{"compound": "AgCu2I4", "space_group": "P-42m", "system": "under biaxial strain of +1.2% in the (001) plane", "method": "r2SCAN", "remark": "without LO-TO splitting", "top optical phonon [cm⁻¹]": 152}